First-principles data

Task: estimate the HSE06 result for the Ta-Mn-Nb-Ni compound Ta2Mn2NbNi (space group C2/m, monoclinic).
Answer: D(E) averaged from about 0.4 eV below to about 0.4 eV above EF 0.608 states/eV per atom and enthalpy of mixing ΔH_mix from the R-3m end members Ta2Nb3Ni and Ta2Mn3Ni 3.274 meV per atom

Task: estimate the r2SCAN+D3(BJ) result for a neutral S antisite on the Cl site in AlSCl (space group P21/m, monoclinic) (48 atoms/cell) (remark: doubtful).
Answer: computed E_LUMO − E_HOMO 1.060 eV